MgGeN$_2$ (R3m), +1% biaxial strain parallel to (10$\bar{1}$0) / PBEsol / energy relative to the unstrained structure: 1.980 meV/atom / average of the two in-plane principal stresses (tension taken as positive): 2.675 GPa
Ge3Se4O2 (P1), -2.4% biaxial strain in the (010) plane / PET-OMAD-S (machine-learned potential) / energy relative to the unstrained structure: 4.080 meV/atom / average of the two in-plane principal stresses (tension taken as positive): -1.373 GPa
K$_4$IBrCl$_2$F$_4$ (Amm2), -4.5% (001) biaxial strain, out-of-plane dimension fixed / PBEsol / energy relative to the unstrained structure: 16.98 meV/atom / average of the two in-plane principal stresses (tension taken as positive): -2.910 GPa
TaW$_4$ intermetallic (R$\bar{3}$m), +1% biaxial strain parallel to (11$\bar{2}$0) / EAM (force field) / energy relative to the unstrained structure: 4.902 meV/atom / average of the two in-plane principal stresses (tension taken as positive): 4.752 GPa
CdI2-type SnSe$_2$, +3% shear, axes [11$\bar{2}$0] and [1$\bar{1}$00] / optB88-vdW / energy relative to the unstrained structure: 2.604 meV/atom / shear stress component: 1.017 GPa
CGe$_2$Si$_5$ (I$\bar{4}$2m), +2.25% shear, axes [110] and [001] / LDA / energy relative to the unstrained structure: 2.579 meV/atom / shear stress component: 2.144 GPa
cubic perovskite YbCsCl$_3$, under uniaxial strain of +2.4% in the [110] direction / PBEsol / energy relative to the unstrained structure: 1.785 meV/atom
TiIrGe (titanium iridium germanide) (P$\bar{6}$m2), under uniaxial strain of +0.75% in the [0001] direction / PET-OMat-S (machine-learned potential) / energy relative to the unstrained structure: 0.760 meV/atom / longitudinal stress in uniaxial tension (+) or compression (−): 2.029 GPa
Ba$_4$Zr$_3$PbO$_{12}$ (barium zirconium lead oxide) (Im$\bar{3}$m), uniaxial ε_[111] = +1.6%, ε$_⊥$ = 0 / r2SCAN / energy relative to the unstrained structure: 3.127 meV/atom / longitudinal stress in uniaxial tension (+) or compression (−): 4.096 GPa
ZnIn$_2$Se$_4$ (zinc indium selenide) (P$\bar{4}$2m), +1% biaxial strain parallel to (001) / r2SCAN+D4 / energy relative to the unstrained structure: 0.875 meV/atom / average of the two in-plane principal stresses (tension taken as positive): 0.512 GPa
Sc$_2$AlF$_9$ (scandium aluminum fluoride) (P$\bar{3}$m1), -2.4% (0001) biaxial strain, out-of-plane dimension fixed / r2SCAN+D3(BJ)-ATM / energy relative to the unstrained structure: 13.07 meV/atom / average of the two in-plane principal stresses (tension taken as positive): -6.282 GPa
PtCl3I (C2/m, No. 12), +2.4% biaxial (001) strain at constant perpendicular cell length / r2SCAN+D3(BJ) (remark: doubtful) / energy relative to the unstrained structure: 6.595 meV/atom / average of the two in-plane principal stresses (tension taken as positive): 1.646 GPa
α-AlAgO$_2$, -0.75% biaxial strain parallel to (10$\bar{1}$0) / PBEsol / energy relative to the unstrained structure: 1.884 meV/atom / average of the two in-plane principal stresses (tension taken as positive): -3.365 GPa
CdCuAgSiTe$_4$ (I$\bar{4}$), +1% biaxial strain parallel to (110) / PBEsol / energy relative to the unstrained structure: 1.506 meV/atom / average of the two in-plane principal stresses (tension taken as positive): 0.835 GPa
SrTiO$_3$ (strontium titanium oxide) (R$\bar{3}$), +1.5% biaxial strain parallel to (10$\bar{1}$0) / PBEsol / energy relative to the unstrained structure: 3.645 meV/atom / average of the two in-plane principal stresses (tension taken as positive): 2.952 GPa
Sc$_2$Sr$_3$O$_5$S (P4/mmm), +1.5% biaxial strain parallel to (001) / AM05 / energy relative to the unstrained structure: 5.276 meV/atom / average of the two in-plane principal stresses (tension taken as positive): 3.460 GPa
ordered CdS$_{0.6}$Te$_{0.4}$ (I$\bar{4}$m2), uniaxial ε_[001] = -2.25%, ε$_⊥$ = 0 / PBEsol / energy relative to the unstrained structure: 2.690 meV/atom / longitudinal stress in uniaxial tension (+) or compression (−): -1.370 GPa
Al$_3$Ga$_4$P$_3$Sb$_4$ (R3m), +6.75% shear, axes [0001] and [1$\bar{1}$00] / SevenNet-l3i5 (machine-learned potential) / energy relative to the unstrained structure: 9.009 meV/atom / shear stress component: 1.658 GPa
wurtzite CdSe (P6$_3$mc), +1% (10$\bar{1}$0) biaxial strain, out-of-plane dimension fixed / r2SCAN / energy relative to the unstrained structure: 2.030 meV/atom / average of the two in-plane principal stresses (tension taken as positive): 1.099 GPa
ordered HgS$_{0.2}$Se$_{0.2}$Te$_{0.6}$ (R3m), under uniaxial strain of -1% in the [0001] direction / LDA / energy relative to the unstrained structure: 0.568 meV/atom / longitudinal stress in uniaxial tension (+) or compression (−): -0.589 GPa
ordered Ga$_{0.75}$Al$_{0.25}$N (P$\bar{4}$3m), under uniaxial strain of +1.6% in the [001] direction / r2SCAN / energy relative to the unstrained structure: 1.595 meV/atom / longitudinal stress in uniaxial tension (+) or compression (−): 3.029 GPa
CuF3 (R-3c), +2.4% biaxial strain in the (10-10) plane, other dimensions held / PET-OMAD-S+D3(BJ) (machine-learned potential) / energy relative to the unstrained structure: 5.586 meV/atom / average of the two in-plane principal stresses (tension taken as positive): 3.040 GPa
PbCO$_2$Cl (C2/m), +2% biaxial strain parallel to (010) / PBEsol / energy relative to the unstrained structure: 2.832 meV/atom / average of the two in-plane principal stresses (tension taken as positive): 1.260 GPa
MgTe (R-3m), -2% uniaxial strain along [11-20] / r2SCAN+rVV10 / energy relative to the unstrained structure: 1.544 meV/atom / longitudinal stress in uniaxial tension (+) or compression (−): -0.756 GPa